Crystal	System	Functional	Remark	Energy of the proposed path's top above the separately adsorbed products [eV]	Energy of the proposed path's top relative to the gas-phase reactant [eV]
the reaction H2* → 2 H* on Ru(0001) precovered with 5.9 C2H5 per nm²	1.02 nm² cell	rev-vdW-DF2	this method missed its lab check on clean surfaces' barriers; getting through the layer probably has a higher barrier; no saddle, as the path falls straight to the products; the top lies below the separated reactants or products	1.06	-0.11